{"compound": "3R-WS2", "space_group": "R3m", "system": "-2.4% uniaxial strain along [1-100]", "method": "HSE06+D3", "computed minimum direct energy gap [eV]": 2.592, "elastic strain energy [meV atom⁻¹]": 8.495, "uniaxial stress (tension positive) [GPa]": -6.419, "observed": "unstrained WS2 (3R, R3m): smallest direct gap 2.06 eV (77 K, A exciton transition energy, exciton binding not added)"}